Computed values

In2Ga13Al9N15P9 (#157), close pair
functional: SevenNet-l3i5 (machine-learned potential)
remark: doubtful: the cells may differ in a second way, such as a distortion that only some of them made, so their differences needn't come from the stated change
defect–defect interaction energy (negative if attractive): -0.161 eV

yttrium rhodium gallium silicide YRh2GaSi (#129), (100)-oriented surface, 4.1 Å film
functional: DFT (PBEsol)
surface energy γ: 1.66 J/m2

platinum zinc lead antimonide Pt6Zn2Pb3Sb (#6)
functional: SevenNet-l3i5 (machine-learned potential)
remark: doubtful: it relaxed to a cell whose proportions differ from the given one's by over 8%
volume: 20.5 Å³/atom

scandium indium chromium fluoride ScInCrF6 (#5)
functional: r2SCAN+rVV10
maximum site-projected spin moment: 3.308 μB

lanthanum aluminum germanide LaAlGe2 (#63), (001)-oriented surface, 7.1 Å film
functional: DFT (r2SCAN)
avg. NN distance r_NN: 2.677 angstrom
film thickness (nucleus to nucleus): 4.910 angstrom
shortest interatomic contact: 2.480 angstrom

iron hafnium silicide Fe2Hf3Si4 (#12)
functional: DFT (PBEsol)
Θ_D (elastic): 449.0 K

cadmium tin telluride CdSn4Te5 (#139)
functional: WC
average DOS within approximately ±0.4 eV of the Fermi level: 0.146 states/eV per atom

(001)-oriented intermetallic Rh4InSn6 surface (#121), 4.8 Å film
functional: DFT (r2SCAN)
average DOS within approximately ±0.2 eV of the Fermi level: 0.483 states/eV per atom

potassium strontium cadmium oxide K2SrCd2O4 (#12), (010)-oriented surface, 3.7 Å film
functional: MACE-MPA-0 (machine-learned potential)
surface energy γ: 0.55 J/m2

lanthanum chromium arsenide LaCrAs2 (#166), (11-20)-oriented surface, 4.0 Å film
functional: HSEsol
average DOS within approximately ±0.2 eV of the Fermi level: 0.216 states/eV per atom
spin polarization near the Fermi level: 97.55 %
maximum site-projected spin moment: 3.397 μB

lanthanum zinc tin germanide La2Zn4SnGe3 (#115), neutral point defect V_Zn (site 3 of 3), 30-atom cell, from the pure elements
functional: DFT (PBEsol)
energy of formation: -0.55 eV

germanium disulfide (#122), point defect In_Ge, 1 in 16
functional: MS-PBEl
remark: doubtful
net μ_spin per cell: 0.956 μB